Within r2SCAN+rVV10, TiF4 on am-HfO2 with a surface OH concentration of 6.7×10¹⁴ cm⁻² (coverage 0.84 per nm², intact) (remark: partly dissociated, with a bond stretched by over 18%; one small patch, and a learned potential made the glass; a bond of the surface opens) is found to have a shortest adsorbate–surface F–Hf distance of 2.08 Å, a shortest adsorbate–surface Ti–O distance of 1.98 Å, a shortest O-H···F hydrogen bond length, from surface H to acceptor F of 1.69 Å and a largest change in Ti-F bond length on adsorption of 0.327 Å.